DFT results

According to LDA, ordered Si$_{0.125}$Ge$_{0.875}$ (Cm) has an electronic DOS in a window of about ±0.4 eV centered on the Fermi energy of 0.072 states/eV per atom.
At the HISS level, MgTi$_{5}$Ni$_{6}$ (C2/m) shows an electronic DOS in a window of about ±0.4 eV centered on the Fermi energy of 0.527 states/eV per atom.
At the HSE12s level, Nb substituting for Ta in TaIr4Al5 (P4/mmm) (1 in 4) shows an electronic DOS in a window of about ±0.4 eV centered on the Fermi energy of 0.179 states/eV per atom.
At the GGA-PBEsol level, La$_{6}$SnBi (P4/mmm) shows an electronic DOS in a window of about ±0.4 eV centered on the Fermi energy of 1.194 states/eV per atom.
At the HSE level, a Ni dopant on a Zn site in CaZn$_{2}$Ga$_{3}$ (P6/mmm) (1 in every 12 substituted) shows an electronic DOS in a window of about ±0.4 eV centered on the Fermi energy of 0.283 states/eV per atom.
According to r²SCAN, Fe$_{2}$ZnAl (I$\bar{4}$m2) has an electronic DOS in a window of about ±0.4 eV centered on the Fermi energy of 0.512 states/eV per atom, a degree of spin polarisation around E$_{F}$ of -47.29 % and a maximum spin magnetic moment on a single atom of 2.683 μ_B.
According to GGA-PBEsol, an In dopant on a Ru site in B2 TiRu (1 in every 16 substituted) has an electronic DOS in a window of about ±0.4 eV centered on the Fermi energy of 0.384 states/eV per atom.
At the GGA-PBEsol level, Zr$_{6}$V$_{5}$BiC$_{2}$ (Cm) (short dopant–dopant distance) (remark: doubtful: the cells may differ in a second way, such as a distortion that only some of them made, so their differences needn't come from the stated change) shows an electronic DOS in a window of about ±0.4 eV centered on the Fermi energy of 1.040 states/eV per atom.